Calculated properties

Sn2Si4C3Ge3 (Cm), +1.2% biaxial strain in the (010) plane
functional: r²SCAN
calculated E_gap: 0.00 eV

GeSi3 (R3m)
functional: GGA-PBE
calculated E_gap: 0.56 eV